First-principles data

[PET-MAD, on structures that it relaxed and DFT didn't] full-Heusler Co₂FeSi, (110) face (remark: on (110), C next to Co and Fe, O to Co, Fe and Si): CO dissociation final-state energy E_FS (adjacent fragments, ML potential energies and geometries) = -1.63 eV
[PET-MAD, on structures that it relaxed and DFT didn't] Sc₂HfTiIr₄ in Pm, (001) face (remark: on the first side of (001), C next to Hf, Ir and Sc, O to Ir and Sc): CO dissociation final-state energy E_FS (adjacent fragments, ML potential energies and geometries) = -2.24 eV